At the GGA-PBEsol level, Ga₄AlSb₅ (space group I4̄m2, #119) shows an elastic Debye temperature of 260.9 K. At the r2SCAN-L level, Hf₆O (space group P3̄1m, #162) shows a density of states within about 0.2 eV of the Fermi level of 0.507 states/eV per atom.